Ru (space group No. 194), under uniaxial compression along [2-1-10], all other stress components relaxed by r²SCAN (remark: past the first instability in r2SCAN) => smallest ruthenium–ruthenium separation at maximum stress between atoms that were neighbours at zero strain 2.29 angstrom, longest Ru–Ru bond length at peak stress (bonds as defined in the unstrained crystal) 2.74 angstrom